Simulation summary

With r2SCAN+rVV10, we obtain for the (100) surface of monoclinic La-Sc-Ga compound La2Sc3Ga4 [No. 14] a γ_surf of 1.3 J/m2. With r2SCAN, we obtain for the (017) surface of orthorhombic Zn2AlO2N [No. 44] a γ_surf of 1.6 J/m2. Calculations on cubic Ag2O [No. 224] with r2SCAN yield a ΔE_f of -0.1 eV/atom. Experimentally, it has a formation enthalpy of -31.05 kJ/mol (298.15 K). Calculations on the (01-12) surface of rhombohedral Sm-Co-Ga compound Sm2Co5Ga2 [No. 166] with r2SCAN yield a γ_surf of 1.5 J/m2.